Calculated properties

Ca3Pt3Si (space group C2/m) by DFT-r2SCAN => g(EF) 0.38 per eV per atom
La4Bi2SbAs (space group P2/m) by r2SCAN+rVV10 => PDOS(EF) of arsenic 4s orbitals per eV per atom of As 0.00, PDOS(EF) of arsenic 4p orbitals per eV per atom of As 0.039
C7H12CuN5S3 (space group P21/m) by r2SCAN+rVV10 => shortest N–H distance 1.01 Å, shortest C–H distance 1.09 Å, shortest C–N distance 1.19 Å, shortest C–S distance 1.61 Å, shortest Cu–N distance 1.92 Å
Sr2CoFeO6 (space group I4/mmm) by r2SCAN+U => Co NQCC (absolute value) 100 MHz, frequency of the uppermost Co NQR line 21.5 MHz, EFG tensor eigenvalue Vzz for Fe 4.15 ×10²¹ V/m², Fe quadrupolar asymmetry parameter ηQ 0.00
CaMgZn10 (space group Pmmm) by DFT-r2SCAN => EFG tensor eigenvalue Vzz for Ca 0.64 ×10²¹ V/m², Ca quadrupolar asymmetry parameter ηQ 0.24, Ca NQCC (absolute value) 0.629 MHz, frequency of the uppermost Ca NQR line 0.134 MHz, EFG tensor eigenvalue Vzz for Mg 0.93 ×10²¹ V/m², Mg quadrupolar asymmetry parameter ηQ 0.14
Rh2CuGa (space group P4/mmm) by DFT-r2SCAN => ρλ along the worst axis 8.74 ×10⁻¹⁶ Ω m²
V2ZnAl (space group P4/mmm) by DFT-r2SCAN => ε2 at 3 eV excluding the intraband (Drude) term 23, ε2 at 5 eV excluding the intraband (Drude) term 8.3
Mg4NiCu (space group P4/mcc) by DFT-r2SCAN => unscreened Drude plasma energy 5.84 eV, lowest of the three principal unscreened plasma energies 5.20 eV, lowest plasmon excitation energy 11.00 eV, Q_LSP (−ε′/ε″) at 633 nm 0.92, absorptance averaged over the solar spectrum in the opaque limit 23 %, visible light transmittance of a 10 nm film 25 %
Y4RhCu2Zn (space group R-3m) by DFT-r2SCAN => intraband plasma frequency 4.41 eV, Fermi velocity vF (rms) 5.04 ×10⁵ m/s, λ × ρ0 13.3 ×10⁻¹⁶ Ω m², lowest plasma frequency ωp 4.15 eV, largest principal plasma frequency 4.53 eV, figure of merit ρλ along the optimal transport axis 12.6 ×10⁻¹⁶ Ω m²
CrVO4-type InPO4 (space group Cmcm) by DFT-r2SCAN => C44 61.8 GPa, C55 73.0 GPa, C66 45.6 GPa
Li2CaNiH8 (space group P-3m1) by DFT-HSE06 => computed direct gap Eg^dir 2.92 eV, computed band gap in the presence of spin-orbit coupling 0.74 eV
YMgNi (space group Pmma) by DFT-r2SCAN => distance between nearest nickel atoms 2.38 Å, shortest Mg–Ni distance 2.63 Å, shortest Y–Ni distance 2.88 Å
Rb6HgO2 (space group P-31m) by r2SCAN+rVV10 => average imaginary part of the interband relative permittivity (800–2500 nm) 5.8
C10H10Cl6CoN2 (space group P-1) by DFT-HSE06 => computed direct gap Eg^dir 3.45 eV
V2Pd6Cu (space group Fmmm) by DFT-r2SCAN => largest local spin moment inside an integration sphere 1.53 μ_B
ordered TiI1.5Cl0.5 (space group Pmn21) by r2SCAN+U+rVV10 => Weiss temperature θW -80 K
IrCu2 (space group P-3m1) by DFT-r2SCAN => Ir 5d electron count per atom (filled states) 8.0, occupied Ir 5d band center relative to the Fermi level -3.41 eV, Cu 3d electron count per atom (filled states) 9.8, occupied Cu 3d band center relative to the Fermi level -2.78 eV
Rh2Cu3Zn3 (space group Pmmm) by DFT-r2SCAN => EFG tensor eigenvalue Vzz for Rh -2.68 ×10²¹ V/m², Rh quadrupolar asymmetry parameter ηQ 0.74
AgAuZn4 (space group F-43m) by DFT-r2SCAN => atomic volume 14.9 Å3/atom
CaC2-type LuC2 by DFT-r2SCAN => unscreened Drude plasma energy 7.44 eV, lowest of the three principal unscreened plasma energies 6.87 eV, lowest plasmon excitation energy 3.42 eV, optical transparency window width ΔE above the plasmon 0.53 eV, Q_LSP (−ε′/ε″) at 633 nm 12, absorptance averaged over the solar spectrum in the opaque limit 11 %
FePdPtCu (space group I-4m2) by DFT-r2SCAN (remark: metallic, and in good metals electrons carry most of the heat) => ratio of bulk modulus to shear modulus 2.65, P-wave velocity VP 4.85 km s⁻¹, transverse sound velocity 2.43 km s⁻¹, Debye-averaged speed of sound 2.72 km s⁻¹, Debye temperature 340 K, amorphous limit of the lattice thermal conductivity 0.95 W/m·K
Ca3InAs2N (space group Immm) by DFT-r2SCAN => color coordinate L* 64, a* 1, CIELAB yellow-blue coordinate b* -10, C*ab 10
Ni2PdTiO6 (space group R3) by DFT-HSE06 => computed bandgap energy 2.13 eV
Sc2SbSe (space group R-3m) by DFT-r2SCAN => DOS at EF with SOC 0.49 per eV per atom
ordered YGe0.5Si0.5 (space group Pmc21) by DFT-r2SCAN => λ at the reflectance dip 620 nm, minimum reflectance of the dip 40 %
Ba4Se2IBr (space group P2/m) by r2SCAN+rVV10 => Br 4p electron count per atom (filled states) 5.8, occupied Br 4p band center relative to the Fermi level -6.19 eV
YZrGe4 (space group Amm2) by DFT-r2SCAN => ρλ along the worst axis 58.6 ×10⁻¹⁶ Ω m²
TlCdCo2Cl8 (space group P-1) by r2SCAN+U+rVV10 => Co NQCC (absolute value) 54.9 MHz, frequency of the uppermost Co NQR line 11.7 MHz
InSn2 (space group I4/mmm) by DFT-r2SCAN => ρλ along the worst axis 8.56 ×10⁻¹⁶ Ω m²
Th2ScAl3 (space group P63/mmc) by DFT-r2SCAN => optical dielectric constant (real part, 633 nm) -8.6, ε″(633 nm) 30
AcMn3Ga4O12 (space group Im-3) by r2SCAN+U => computed direct gap Eg^dir 2.91 eV, computed band gap in the presence of spin-orbit coupling 2.83 eV
Ba2ZnBiP (space group P21/m) by r2SCAN shifted to the HSE06 gap + spin-orbit coupling => long-wavelength refractive index 3.26, electronic dielectric constant 10.7, n(589 nm) 3.18, optical anisotropy Δn in the long-wavelength limit 0.873, optical anisotropy Δn (589 nm) 0.681, direct absorption onset at α = 1 μm⁻¹ 0.96 eV